Simulation summary

When intermetallic LaY₃Zn₃Ga (R3̄m) (ordered, space group R3̄m, 50% unlike pairs) is calculated with HSE, the electronic density of states near the Fermi level (within about 0.4 eV) is 0.647 states/eV per atom.

When W₅Si₃ (pentatungsten trisilicide) (I4/mcm) (under 12 GPa pressure) is calculated with optB86b-vdW, the electronic density of states near the Fermi level (within about 0.4 eV) is 0.542 states/eV per atom.